* Sr7Ru4O19 (C2/m), (1 0 0) face, terminated by 2 O, with SrO beneath: r2SCAN meta-GGA mean in-plane tensile surface stress 0.0 N/m